Calculated properties

According to r2SCAN+D3(BJ), Be2LiGe2 in P4/nmm (remark: doubtful) has a density of states within about 0.2 eV of the Fermi level of 0.194 states/eV per atom.
According to LAK, InCuAgPd in P3m1 has a density of states within about 0.2 eV of the Fermi level of 0.332 states/eV per atom.
According to DFT (PBE), ZrTiN2 in R-3m (+1.6% biaxial strain in the (0001) plane, other dimensions held) has a density of states within about 0.2 eV of the Fermi level of 0.399 states/eV per atom, an energy relative to the unstrained cell of 9.521 meV/atom and a mean in-plane stress, positive in tension of 8.765 GPa.
At the DFT (PBE) level, TiP in P63/mmc (remark: doubtful: the average over energy may be far from the value at the Fermi level itself, and can even change the other way) shows a density of states within about 0.2 eV of the Fermi level of 0.360 states/eV per atom.
According to r2SCAN meta-GGA, Al3PtCoRh in P4mm has a density of states within about 0.2 eV of the Fermi level of 0.301 states/eV per atom, a spin polarisation near the Fermi level of 25.40 % and a largest spin moment on one atom of 1.062 μB.
At the r2SCAN meta-GGA level, shandite-type Sn2Ni3S2 (+1% isotropic strain within the (11-20) plane) shows a density of states within about 0.2 eV of the Fermi level of 0.448 states/eV per atom.
According to DFT (PBE), Cu3Au-type PbPt3 has a density of states within about 0.2 eV of the Fermi level of 0.289 states/eV per atom, a mean Fermi velocity of 2.921 10⁵ m/s, a Drude plasma energy (mean over directions) of 2.061 eV and a resistivity times mean free path, ρλ (mean over directions) of 36.25 10⁻¹⁶ Ω m².
According to DFT (PBEsol), Re2YSiC in Cmcm has a density of states within about 0.2 eV of the Fermi level of 0.426 states/eV per atom.